[r2SCAN] Cs2Rb2P2O7 in C2/m: hole effective mass along b = 4.7 m_0, hole eff. mass (4° from a) = 5.5 m_0